Calculated properties

Compound & Space group & System & Functional & net magnetic moment μ [μB per atom] \\
\hline
CoPtCu2 & Pmmm & on the lattice of CoPtNi2 & PBEsol & 0.5 \\
Mn2Co4GaSi & R-3m & - & PBE & 1.1 \\